Computed values

According to PBEsol, CaMgAgGa (F-43m, no. 216) has a single-crystal elastic constant C44 of 31.67 GPa, a direction-averaged Drude plasma frequency of 5.829 eV, a product of resistivity and electron mean free path, averaged over directions of 11.32 10⁻¹⁶ Ω m², a polycrystalline Poisson's ratio ν (Hill average) of 0.315, an aggregate compressional wave velocity V_P of 4.071 km s⁻¹ and a v_t (polycrystal) of 2.115 km s⁻¹.

At the SCAN+rVV10 level, Al3As2Sb (P3m1, no. 156) shows a ΔH_f of -0.41 eV/atom.